a learned potential run on amorphous Ta45Si35La20 oxynitride with 30% N finished: density = 6.039 g/cm³, number density = 70.21 atoms/nm³, mean coordination of the cations = 5.334
r2SCAN+rVV10 run on Ge₇Sb₃₁Se₆₂ glass (remark: a learned potential made the glass) finished: density = 5.050 g/cm³, Young's modulus = 19.9 GPa, mean coordination = 2.56, mean bond length = 2.588 Å, formation energy = -0.196 eV/atom
r²SCAN run on amorphous Fe65Co20Zr10B5 (remark: a learned potential made the glass) finished: density = 7.654 g/cm³, mean coordination = 12.4, mean bond length = 2.612 Å, formation energy = 0.0380 eV/atom
r2SCAN+rVV10 run on Ge₂₈Te₇₂ glass (remark: a learned potential made the glass) finished: density = 5.438 g/cm³, Young's modulus = 20.8 GPa, mean coordination = 2.65, formation energy = 0.0659 eV/atom
r2SCAN+rVV10 run on Ge₂₅Te₇₅ glass (remark: a learned potential made the glass) finished: density = 5.431 g/cm³, Young's modulus = 20.5 GPa, mean coordination = 2.58, mean bond length = 2.703 Å, formation energy = 0.0680 eV/atom
r2SCAN+rVV10 run on 73.2ZnO·23.7SiO₂·3.1Ga₂O₃ glass (remark: a learned potential made the glass) finished: density = 4.573 g/cm³, Young's modulus = 82.8 GPa, mean coordination of the cations = 4.10, mean bond length = 1.897 Å, formation energy = -2.01 eV/atom
r2SCAN+rVV10 run on Si₁₅Sb₂₁Te₆₄ glass (remark: a learned potential made the glass) finished: density = 5.177 g/cm³, Young's modulus = 18.8 GPa, mean coordination = 2.63, mean bond length = 2.729 Å, formation energy = 0.00467 eV/atom
r2SCAN+rVV10 run on amorphous Sb36As19P15Te30 (remark: a learned potential made the glass) finished: density = 5.503 g/cm³, Young's modulus = 26.2 GPa, mean coordination = 2.81, mean bond length = 2.707 Å, formation energy = 0.0839 eV/atom
a learned potential run on 36.4Al₂O₃·45MgO·18.6Ta₂O₅ glass finished: density = 4.665 g/cm³, number density = 82.20 atoms/nm³, mean coordination of the cations = 4.918
r2SCAN+rVV10 run on amorphous B37Si32Ca31 oxide (remark: a learned potential made the glass) finished: density = 2.561 g/cm³, Young's modulus = 63.4 GPa, mean coordination of the cations = 4.40, mean bond length = 1.904 Å, formation energy = -2.96 eV/atom
r²SCAN run on Zr₅₅La₂₅Al₂₀ glass (remark: a learned potential made the glass) finished: density = 5.960 g/cm³, mean coordination = 11.9, mean bond length = 3.274 Å, formation energy = -0.0328 eV/atom
a learned potential run on Si₁₈As₂₇S₅₅ glass finished: density = 2.386 g/cm³, number density = 33.49 atoms/nm³, mean coordination = 2.64